Computed values

1. substitutional nitrogen impurity (N_O) in low-density (5.53 g cm⁻³) amorphous InGaZnO4, at an O site originally bonded to Ga at 1.88 Å, Zn at 1.96 Å, Zn at 2.03 Å, Zn at 2.12 Å: HSE06 hybrid DFT (remark: a learned potential made the glass; not checked against measurements, and a related check on crystals missed; a single hole may be bound too weakly; one site in one model; includes a lasting rearrangement of the glass) effective two-electron correlation energy (U_eff) -0.83 eV
2. molecular O2 interstitial defect in a-Ga2O3, mean over sites beside voids: HSE06 hybrid DFT (remark: a learned potential made the glass; not checked against measurements, and a related check on crystals missed) effective two-electron correlation energy (U_eff) -0.26 eV